## diamond (carbon), S substitutional adjacent to a Be substitutional, charge -1, spin 1/2, about Cs symmetry, nucleus: C with 3 C at 1.51 to 1.55 Å and 1 S at 1.70 Å, 1.7 Å from the atom with the most spin, mean of 2 alike
DD-PBE0 on HSE06 geometries results
¹³C Fermi contact term a: 67.4 MHz
axial component b of the carbon-13 hyperfine tensor (A∥ = a + 2b): 4.04 MHz
Voronoi spin population of the atom: 0.053 electrons

## 3C-SiC (F-43m), C on Si's site next to C on Si's site, 3C polytype, charge +1, spin 1/2, about Cs symmetry, nucleus: C with 1 C at 1.53 Å and 3 Si at 1.96 to 1.97 Å, 3.15 Å from the atom with the most spin, mean of 2 alike
PBEsol on HSE06 geometries results
¹³C Fermi contact term a: 5.81 MHz
axial component b of the carbon-13 hyperfine tensor (A∥ = a + 2b): 2.86 MHz
Voronoi spin population of the atom: 0.026 electrons